Calculated properties

Compound, Symmetry, Case, Method, Remark, Surface energy [J/m²]
Sc5Ga2N7, C2/m, "(100) surface, 9.8 Å film", HSE06, "doubtful: the cell, or its vacuum, may be too small for this result", 1.56
Au2Ba2Sn, Immm, "(100) surface plane, slab thickness = 9.5 Å", BEEF-vdW, doubtful: it includes the strain energy of another functional's geometry, 0.56